Computed values

ScGa3N4 in Cm; ensemble Monte Carlo (on r²SCAN's valleys corrected by HSE06); electron drift velocity reduction from E_peak to 2E_peak: 48 %; electron v_d,max: 2.89 10⁷ cm/s; electric field to reach 90% of the maximum electron drift velocity: 130 kV/cm; electron mobility parallel to the electric field (Monte Carlo): 1700 cm² V⁻¹ s⁻¹; electric field at peak electron drift velocity: 180 kV/cm; average electron energy at 300 kV/cm: 1.106 eV